Simulation summary

We ran PBEsol ΔSCF on r2SCAN+rVV10 geometries on an F atom (bonded to Hf of the surface) of reacted F2 (split into 2 × F (on Hf)) on hydroxylated monoclinic HfO2(001) surface (7.6 bridging OH/nm²) (at a coverage of 0.95/nm²) (remark: its lab check passed, but had no case like this; other products may be lower) and found that its F 1s BE (vs. E_vac of the adsorbate-free surface, one-point calibration to experiment) is 688.63 eV.